First-principles data

crystal; space group; case; theory; result; lab value
MgScAlO4(11-20); R3m, No. 160; 8.2-Å-thick slab; PBE+D2; calculated Eg (direct) 3.599 eV; -
B3P2Sb(11-20); P3m1, No. 156; 8.5-Å-thick slab; LDA; IP 5.0 eV; -
MnGeCl6; R3, No. 146; nanosheet, 1L; LDA; EA 5.5 eV; -
Ga2Al2NP3; Pm, No. 6; -; r²SCAN; calculated energy gap between occupied and unoccupied states 0.018 eV; -
YPtCd; I4mm; -; PBEsol; mean atomic volume 20 Å³ per atom; -
rutile VO2; P42/mnm; (100) surface, 11.5 Å film; rev-vdW-DF2; workfunction 6.1 eV; VO2 (P21/c): work function 4.81 eV
Nb2WMoS8; Pmm2, No. 25; Se_S defect (next to 1 Nb and 2 W), 1 of 16 replaced; PBE+D3(BJ); substitution energy E_sub 0.5 eV; -
CoCu; P-6m2, No. 187; -; PET-OMat-S (machine-learned potential); mean atomic volume 11 Å³ per atom; -